Computed values

PBE predicts that Heusler ZnCo₂Ge has a formation energy of -0.12 eV per atom. PBE predicts that CrMn₂MgSe₄ in I222, No. 23 has a formation energy of -0.53 eV per atom. r²SCAN predicts that In₄Ag₄Sr in P4/nbm, No. 125 has a density of 7.34 g/cm³, an energy above competing phases of 44 meV/atom, a cohesive energy of 2.75 eV/atom and a states at Fermi level of 0.28 per eV per atom. r2SCAN+U predicts that Co₂SiO₄ in Pmn2₁, No. 31 has a calculated band gap of 3.25 eV.